Q: What does PBEsol give for Ca4PbSe4Te (I4/m)?
A: The effective mass of electrons is 0.43 mₑ.

Task: estimate the r2SCAN-L result for Sc4AlC2Sb (P-6m2) (remark: doubtful: it includes the strain energy of another functional's geometry).
Answer: ΔEf -0.70 eV/atom

Task: estimate the PBEsol result for CaMgYZn (P4mm).
Answer: average electron speed at the Fermi level 2.913 10⁵ m/s, G_VRH 22.35 GPa, Young's modulus (Voigt–Reuss–Hill average) 56.32 GPa, elastic stiffness constant C11 64.45 GPa, elastic stiffness constant C12 25.82 GPa and elastic stiffness constant C13 32.56 GPa

Task: estimate the PBEsol result for nickel germanide (P213).
Answer: polycrystalline P-wave velocity 4.912 km/s, speed of sound (shear waves, polycrystal) 2.127 km/s and Debye temperature from elastic constants 307.0 K

Task: estimate the PBEsol result for Ag2Rh5 (I4/mmm) (+3% uniaxial strain along [001]).
Answer: N(E) within ~0.2 eV of EF 1.145 states/eV per atom, elastic strain energy 7.556 meV/atom and tension-positive uniaxial stress 5.613 GPa

Task: estimate the LDA result for B2PAs (P-4m2) (at 8 GPa) (remark: doubtful).
Answer: total (electronic + ionic) dielectric constant 9.7

Task: estimate the r2SCAN+D3(BJ)-ATM result for Na2P2PdPtS8 (Fmmm).
Answer: one-third of the trace of the high-frequency dielectric tensor 5.308 and zero-frequency electronic refractive index (directional average) 2.304

Task: estimate the PBEsol result for AlHfNiRu (F-43m).
Answer: N(E) within ~0.2 eV of EF 0.638 states/eV per atom, average electron speed at the Fermi level 4.083 10⁵ m/s, G_VRH 54.45 GPa, Young's modulus (Voigt–Reuss–Hill average) 149.3 GPa, elastic stiffness constant C11 225.6 GPa and elastic stiffness constant C12 175.6 GPa

Q: What does PBEsol give for IrPtSn4 (P4/mmm) (biaxial ε∥ = +0.8%, (001) plane)?
A: The elastic strain energy is 1.487 meV/atom and the average of the two in-plane principal stresses (tension taken as positive) is 1.420 GPa.

Q: What does LDA give for Cu4GeSe6Si (Cm) (remark: doubtful: it includes the strain energy of another functional's geometry)?
A: The ΔEf is -0.24 eV/atom.

Task: estimate the PET-OMat-S (machine-learned potential) result for InGa2B2As5 (R3m) (at 3 GPa).
Answer: minimum optical phonon frequency ω_min at the Γ point (imaginary modes negative) 33.01 1/cm

Task: estimate the vdW-DF3-opt2 result for CuGe (P63/mmc).
Answer: calculated electronic band gap 0.00 eV

Q: What does r2SCAN give for Hg3Se4Te2Zn3 (Cm)?
A: The average distance from Se to its 4 nearest neighbors is 2.610 angstrom.

Task: estimate the LDA result for Ga2O5Zn2 (R3m).
Answer: effective mass of electrons 0.21 mₑ

Q: What does HSE06 give for Ge3N8Sn3 (R-3m)?
A: The calculated electronic band gap is 2.12 eV.

Task: estimate the MS-B86bl result for AgAlZr2 (P4/mmm) (+0.5% uniaxial deformation along [110]).
Answer: volume 19.4 Å^3/atom

Q: What does r2SCAN give for Nb2O12Sc5 (C2/m) (biaxial ε∥ = -1%, (100) plane)?
A: The lattice parameter a is 11.73 angstrom, the unit cell dimension b is 5.565 angstrom, the lattice parameter c is 6.967 angstrom, the ρ is 4.603 g/cc, the mean nearest-neighbour (NN) spacing is 2.040 angstrom and the shortest Sc nearest-neighbour distance is 2.042 angstrom.

Q: What does optB86b-vdW give for SrMg2H6 (P4/mmm) (at 8 GPa)?
A: The calculated minimum direct band gap is 2.714 eV.

Q: What does HSE06 give for Li2NaS2Se2V (Cmm2) (remark: doubtful)?
A: The reciprocal of the direction-averaged inverse hole effective mass is 2.647 mₑ.

Q: What does LDA give for SSeTe2Zr2 (P3m1) (at 1.5 GPa)?
A: The volume is 24.1 Å^3/atom.

Q: What does vdW-DF-cx give for Br2Cl4InTl (P1)?
A: The highest phonon frequency at q = 0 for the cell used in the calculation is 250.9 1/cm and the ΔE_mix vs. Cm TlCl2Br and Cm InCl2Br is 0.069 meV/atom.

Q: What does PBEsol give for Sc2WB6 (P6/mmm) (remark: without LO-TO splitting)?
A: The highest-frequency Γ mode without LO–TO splitting is 877 1/cm.

Q: What does MACE-MPA-0 (machine-learned potential) give for MgZnZr2 (P4mm)?
A: The incompressibility is 66 GPa.

Q: What does AM05 give for F2Rb (I4/mmm)?
A: The N(E) within ~0.2 eV of EF is 1.473 states/eV per atom and the average electron speed at the Fermi level is 1.077 10⁵ m/s.